Calculated properties

CoSi2 (space group Fm-3m, No. 225), freestanding 0.71 nm thick membrane with (100) surface orientation, made, 5 atomic planes, Si termination on each side, ordered N adsorption on the top surface at 7.1 atoms nm⁻² by r2SCAN -> N height above the topmost atom of the film 0.86 angstrom, shortest N–Si adsorbate–substrate distance 1.76 angstrom
Ir (space group Fm-3m), free-standing 0.77 nm thick (100) film, 4 atomic layers, with 6.7 N atoms/nm² adsorbed in an ordered layer on the top face by r2SCAN -> N height above the topmost atom of the film 0.81 angstrom, shortest N–Ir adsorbate–substrate distance 2.09 angstrom
Mo (space group Im-3m, No. 229), freestanding 1.78 nm thick membrane with (110) surface orientation, made, 8 atomic planes, ordered array of 7.1 N adatoms per nm² on the upper surface by r2SCAN -> N height above the topmost atom of the film 1.02 angstrom, shortest N–Mo adsorbate–substrate distance 1.95 angstrom
NiAl (space group Pm-3m, No. 221), freestanding 0.72 nm thick membrane with (100) surface orientation, made, 5 atomic planes, Al termination on each side, ordered N adsorption on the top surface at 6.1 atoms nm⁻² by r2SCAN -> N height above the topmost atom of the film 0.52 angstrom, shortest N–Al adsorbate–substrate distance 2.09 angstrom, shortest N–Ni adsorbate–substrate distance 2.12 angstrom
RuAl (space group Pm-3m), free-standing 2.95 nm thick (110) film, 14 atomic layers, with 7.9 N atoms/nm² adsorbed in an ordered layer on the top face by r2SCAN (remark: magnetic here, unlike the bulk, perhaps spuriously) -> N height above the topmost atom of the film 1.00 angstrom, shortest N–Al adsorbate–substrate distance 1.89 angstrom, shortest N–Ru adsorbate–substrate distance 1.92 angstrom
Al3Sc (space group Pm-3m, No. 221), freestanding 3.07 nm thick membrane with (111) surface orientation, made, 13 atomic planes, ordered array of 3.5 N adatoms per nm² on the upper surface by r2SCAN -> N height above the topmost atom of the film 0.62 angstrom, shortest N–Al adsorbate–substrate distance 1.82 angstrom, shortest N–Sc adsorbate–substrate distance 1.98 angstrom
NiSi (space group Pnma), free-standing 1.84 nm thick (010) film, 11 atomic layers, with 3.5 N atoms/nm² adsorbed in an ordered layer on the top face by r2SCAN -> N height above the topmost atom of the film 0.41 angstrom, shortest N–Si adsorbate–substrate distance 1.73 angstrom, shortest N–Ni adsorbate–substrate distance 2.06 angstrom